Calculated properties

Formula  Space group  System  Theory  IP [eV]
BaAl₂S₄(100) slab  I422, #97  t_film = 7.7 Å  PBEsol  6.29